Computed values

Task: estimate the DFT (r2SCAN) result for PdPt5Sn2 (I4/mmm).
Answer: mass per unit volume 16.86 g/cc, mean NN distance 2.841 angstrom, a 5.682 angstrom, c lattice constant 8.048 angstrom, mean interatomic distance between platinum and its 12 nearest neighbouring atoms 2.842 angstrom and mean interatomic distance between palladium and its 12 nearest neighbouring atoms 2.842 angstrom

Q: What does DFT (r2SCAN) give for In5Ga2P3As4 (R3m)?
A: The mass per unit volume is 5.104 g/cc, the mean NN distance is 2.528 angstrom, the a is 4.166 angstrom, the c lattice constant is 71.83 angstrom and the average distance from the As site to its 4 nearest neighbors is 2.580 angstrom.

Q: What does DFT (PBEsol) give for NaGaSi (P4/nmm)?
A: The mass per unit volume is 3.257 g/cc, the mean NN distance is 2.748 angstrom, the a is 4.115 angstrom, the c lattice constant is 7.274 angstrom and the average distance from the Ga site to its 4 nearest neighbors is 2.570 angstrom.

Q: What does DFT (r2SCAN) give for RbHgInBr6 (P312)?
A: The mass per unit volume is 4.342 g/cc, the mean NN distance is 2.797 angstrom, the a is 7.128 angstrom, the c lattice constant is 7.653 angstrom and the average distance from the Rb site to its 6 nearest neighbors is 3.449 angstrom.

Q: What does DFT (r2SCAN) give for HgMg4O5 (I4/m)?
A: The mass per unit volume is 5.978 g/cc, the mean NN distance is 2.062 angstrom, the a is 6.980 angstrom, the c lattice constant is 4.308 angstrom and the average distance from the Mg site to its 6 nearest neighbors is 2.162 angstrom.

Q: What does DFT (r2SCAN) give for Nb3Ta2Ti (P4/mmm)?
A: The mass per unit volume is 10.67 g/cc, the mean NN distance is 2.842 angstrom, the a is 3.300 angstrom, the c lattice constant is 9.838 angstrom and the average distance from the Nb site to its 8 nearest neighbors is 2.852 angstrom.

Task: estimate the DFT (r2SCAN) result for LaSF (P-6m2).
Answer: mass per unit volume 5.298 g/cc, mean NN distance 2.631 angstrom, a 4.133 angstrom, c lattice constant 4.025 angstrom and average distance from the S site to its 12 nearest neighbors 3.122 angstrom
Measurements on LaSF (tetragonal PbFCl type, P4/nmm) find a density of 5.581 g/cm³ (X-ray density).

Task: estimate the DFT (r2SCAN) result for GaN4Sc2Y (C2/m).
Answer: mass per unit volume 5.350 g/cc, mean NN distance 2.219 angstrom, a 10.66 angstrom, lattice parameter b 3.210 angstrom, c lattice constant 5.590 angstrom and β angle of the conventional unit cell 98.76 °

Task: estimate the DFT (r2SCAN) result for Sc6Se3Si2Te (C2).
Answer: mass per unit volume 4.474 g/cc, mean NN distance 2.702 angstrom, a 6.765 angstrom, lattice parameter b 11.87 angstrom, c lattice constant 6.761 angstrom and β angle of the conventional unit cell 109.3 °

Task: estimate the DFT (r2SCAN) result for CoCu3 (R-3m).
Answer: mass per unit volume 9.143 g/cc, mean NN distance 2.503 angstrom, a 2.503 angstrom, c lattice constant 25.06 angstrom and average distance from the Cu site to its 12 nearest neighbors 2.521 angstrom

Q: What does DFT (r2SCAN) give for Ca4S6ScY (C2/m)?
A: The mass per unit volume is 3.127 g/cc, the mean NN distance is 2.733 angstrom, the a is 6.804 angstrom, the lattice parameter b is 11.86 angstrom, the c lattice constant is 6.802 angstrom and the β angle of the conventional unit cell is 109.7 °.

Task: estimate the DFT (r2SCAN) result for Ge4ScZr (F-43m).
Answer: mass per unit volume 6.373 g/cc, mean NN distance 2.846 angstrom, a 7.633 angstrom and average distance from the Ge site to its 6 nearest neighbors 2.699 angstrom

Q: What does DFT (r2SCAN) give for OsRuSb4 (P2/m)?
A: The mass per unit volume is 9.977 g/cc, the mean NN distance is 2.643 angstrom, the a is 5.971 angstrom, the lattice parameter b is 3.229 angstrom, the c lattice constant is 6.718 angstrom and the β angle of the conventional unit cell is 90.07 °.

Task: estimate the DFT (r2SCAN) result for O2PbTiZr (Cmcm).
Answer: mass per unit volume 7.909 g/cc, mean NN distance 2.317 angstrom, a 5.068 angstrom, lattice parameter b 12.27 angstrom, c lattice constant 5.109 angstrom and mean interatomic distance between zirconium and its 4 nearest neighbouring atoms 2.107 angstrom

Q: What does DFT (PBEsol) give for AlPtY (P-62m)?
A: The mass per unit volume is 8.955 g/cc, the mean NN distance is 2.747 angstrom and the average distance from the Pt site to its 9 nearest neighbors is 2.817 angstrom.

Task: estimate the DFT (r2SCAN) result for CdGeO4Pb (Pmc2_1).
Answer: mass per unit volume 7.747 g/cc, mean NN distance 2.088 angstrom, a 3.295 angstrom, lattice parameter b 9.927 angstrom, c lattice constant 5.979 angstrom and average distance from the Pb site to its 6 nearest neighbors 2.202 angstrom

Task: estimate the DFT (r2SCAN) result for Cd6Se4TeS (Cm).
Answer: mass per unit volume 5.446 g/cc, mean NN distance 2.631 angstrom, a 22.61 angstrom, lattice parameter b 4.359 angstrom, c lattice constant 7.544 angstrom and β angle of the conventional unit cell 109.4 °

Task: estimate the DFT (r2SCAN) result for AgLaPt2Zn2 (Cccm).
Answer: mass per unit volume 11.50 g/cc, mean NN distance 2.700 angstrom, a 5.564 angstrom, lattice parameter b 9.753 angstrom, c lattice constant 8.170 angstrom and average distance from the Zn site to its 6 nearest neighbors 2.605 angstrom

Q: What does DFT (PBEsol) give for AgInSb (Ima2)?
A: The mass per unit volume is 8.373 g/cc, the mean NN distance is 2.941 angstrom and the mean interatomic distance between indium and its 15 nearest neighbouring atoms is 3.390 angstrom.

Task: estimate the r2SCAN+rVV10 result for HfPtS2Se2 (C2/m).
Answer: mass per unit volume 7.232 g/cc, mean NN distance 2.489 angstrom, a 13.69 angstrom, lattice parameter b 3.642 angstrom, c lattice constant 6.065 angstrom and β angle of the conventional unit cell 115.2 °

Task: estimate the DFT (r2SCAN) result for AlNaS2 (I-4m2).
Answer: mass per unit volume 2.346 g/cc, mean NN distance 2.469 angstrom, a 3.568 angstrom, c lattice constant 12.69 angstrom and average distance from the Na site to its 16 nearest neighbors 3.345 angstrom

Q: What does DFT (PBEsol) give for Zn3C (R-3m)?
A: The mass per unit volume is 6.492 g/cc, the mean NN distance is 2.257 angstrom, the a is 3.198 angstrom, the c lattice constant is 18.03 angstrom and the mean radius of the first coordination shell around the zinc site is 2.674 angstrom.

Q: What does DFT (r2SCAN) give for AlAs3GaIn2Sb (Pmm2)?
A: The mass per unit volume is 5.171 g/cc, the mean NN distance is 2.548 angstrom, the a is 4.245 angstrom, the lattice parameter b is 8.458 angstrom, the c lattice constant is 6.018 angstrom and the average distance from the Sb site to its 4 nearest neighbors is 2.700 angstrom.

Q: What does hybrid DFT (HSE06) give for HRbS (R3m)?
A: The mass per unit volume is 2.390 g/cc, the mean NN distance is 1.910 angstrom, the a is 5.227 angstrom, the c lattice constant is 10.44 angstrom and the average distance from the Rb site to its 3 nearest neighbors is 3.051 angstrom.